| compound | symmetry | case | functional | softest optical mode frequency at q = 0 (negative if unstable) [cm^-1] |
|---|---|---|---|---|
| rhombohedral In5As4Sb | R3m | at 2 GPa | DFT (PBEsol) | 24.94 |